α-cristobalite SiO₂(101) with a single-silanol density of 4.9 nm⁻², band of the Si-O stretch of OH bonded to Si (mixed with the bend of OH bonded to Si; motion of the slab's own bonds; 5 modes per cell) at the reacting site before the step O-H* + Ru(EtCp)(dmpd) → O-Ru(EtCp)* + Hdmpd (dmpd = 2,4-dimethylpentadienyl), 1.6 nm² per periodic cell by GGA-PBEsol (remark: not checked against measurements; rough, from few k-points) => infrared intensity (per cell, summed over both in-plane directions) 610 km/mol
(0001) face of beta-Si₃N₄ carrying 6.0 NH₂ sites and 6.0 NH sites per nm², band of the antisymmetric C-H stretch of CH2 bonded to C and N (mixed with the C-H stretch of CH3 bonded to N; 2 modes per cell) at the reacting site after the step N-Hf(NH2)(NEtMe)2* + NH3 → N-Hf(NH2)2(NEtMe)* + HNEtMe (earlier: Hf(NEtMe)4 binds at N-H and loses NEtMe as HNEtMe, then NH3 replaces the grafted group's NEtMe with NH2, releasing HNEtMe), 1.5 nm² per periodic cell by r2SCAN+rVV10 (remark: not checked against measurements; the product may have lower forms) => infrared intensity (per cell, field normal to the surface) 53 km/mol
GaN(0001) slab with its topmost Ga atoms present as 75% Ga–OH and 25% Ga–H₂O, band of the torsion of OH bonded to Ga (mixed with the Ga-O stretch of OH2 bonded to Ga; the 3rd highest in wavenumber of 4 such; one mode per cell), 1.0 nm² per periodic cell by r2SCAN+rVV10 (remark: not checked against measurements; the slab has an unscreened polarization field) => infrared intensity (per cell, field normal to the surface) 0.1 km/mol
2×1-reconstructed (100) face of germanium with each row consisting of identically oriented SH–Ge–Ge–H dimers, band of the S-H stretch of SH bonded to Ge (mixed with the S-H stretch of weakly hydrogen-bonded SH bonded to Ge; 2 modes per cell) at the reacting site before the step S-H* + Hf(NMe2)4 → S-Hf(NMe2)3* + HNMe2, 1.3 nm² per periodic cell by GGA-PBEsol (remark: not checked against measurements; rough, from few k-points) => infrared intensity (per cell, summed over both in-plane directions) 7.0 km/mol
hydroxylated m-HfO₂(001) with 7.6 bridging OH/nm², band of the O-H stretch of OH bonded to two Hf (one mode per cell) at the reacting site before the step O-H* + O-MoO2Cl* → (O)2MoO2* + HCl (earlier: MoO2Cl2 binds at O-H and loses Cl as HCl), 1.1 nm² per periodic cell by r2SCAN+rVV10 (remark: not checked against measurements) => infrared intensity (per cell, field normal to the surface) 30 km/mol
Mo(110) with no preadsorbed species, band of the rock of CH2 bonded to C and three Mo (one mode per cell) at the reacting site after the step ZnEt2 → ZnEt* + Et*, 1.1 nm² per periodic cell by GGA-PBEsol (remark: not checked against measurements; the product may have lower forms) => infrared intensity (per cell, field normal to the surface) 0.0 km/mol
hydroxylated (11̄02) face of α-Al₂O₃ with 4.1 singly coordinated and 4.1 multiply coordinated OH groups per nm², band of the rock of CH3 bonded to Si (the highest in wavenumber of 3 such; 3 modes per cell) at the reacting site after the step O-H* + SiMe3(NMe2) → O-SiMe3* + HNMe2, 1.2 nm² per periodic cell by GGA-PBEsol (remark: not checked against measurements; the product may have lower forms; rough, from few k-points) => infrared intensity (per cell, summed over both in-plane directions) 300 km/mol
amorphous InGaZnO₄ with a surface OH density of 6.9 nm⁻², band of the Hf-O stretch of O bonded to Hf and In (mixed with the In-O stretch of O bonded to Hf and In; one mode per cell) at the reacting site after the step O-H* + O-HfCl3* → (O)2HfCl2* + HCl (earlier: HfCl4 binds at O-H and loses Cl as HCl), 1.2 nm² per periodic cell by rev-vdW-DF2 (remark: not checked against measurements; one small patch, and a learned potential made the glass; the product may have lower forms) => infrared intensity (per cell, field normal to the surface) 120 km/mol